Calculated properties

transition-state theory on RPBE with r²SCAN+rVV10's prefactor gives a single Ir adatom at a B step (with a triangular microfacet), with W in every second site of its edge, of Ir(111) (remark: the same calculation in r2SCAN+rVV10 missed its lab check on barriers; the added element's arrangement is assumed) a jump rate per path over the step edge to the lower terrace at 25 °C of 5.7e+06 s⁻¹, a jump rate per path over the step edge to the lower terrace at 100 °C of 7.2e+07 s⁻¹, a jump rate per path over the step edge to the lower terrace at 250 °C of 1.3e+09 s⁻¹ and a jump rate per path over the step edge to the lower terrace at 400 °C of 6.4e+09 s⁻¹.

transition-state theory on r²SCAN+rVV10 with PBEsol's prefactor gives a single Cu adatom at a type-A step edge (square microfacet) of Rh(111) (remark: this method missed its lab check on barriers; the slab's magnetism may be an artefact) a jump rate per path over the step edge to the lower terrace at 25 °C of 63000 s⁻¹, a jump rate per path over the step edge to the lower terrace at 100 °C of 2e+06 s⁻¹, a jump rate per path over the step edge to the lower terrace at 250 °C of 1.1e+08 s⁻¹ and a jump rate per path over the step edge to the lower terrace at 400 °C of 9.7e+08 s⁻¹.

transition-state theory on PBEsol with r²SCAN+rVV10's prefactor predicts that a single Cu adatom at a B-type step on Cu(111) with Ag in every other edge site (remark: the same calculation in r2SCAN+rVV10 missed its lab check on barriers; the adatom is metastable, as it's lower once it enters or rearranges the surface; the added element's arrangement is assumed) has a jump rate per path over the step edge to the lower terrace at 25 °C of 1.9 s⁻¹, a jump rate per path over the step edge to the lower terrace at 100 °C of 520 s⁻¹, a jump rate per path over the step edge to the lower terrace at 250 °C of 320000 s⁻¹ and a jump rate per path over the step edge to the lower terrace at 400 °C of 1.1e+07 s⁻¹.

transition-state theory on PBEsol gives a single Ru adatom at the triangular-microfacet B-type step edge of Ru(0001), Al-substituted at every third edge site (remark: the same calculation in r2SCAN+rVV10 missed its lab check on barriers; functionals disagree on its spin; the added element's arrangement is assumed) a jump rate per path over the step edge to the lower terrace at 25 °C of 0.040 s⁻¹, a jump rate per path over the step edge to the lower terrace at 100 °C of 24 s⁻¹, a jump rate per path over the step edge to the lower terrace at 250 °C of 35000 s⁻¹ and a jump rate per path over the step edge to the lower terrace at 400 °C of 2e+06 s⁻¹.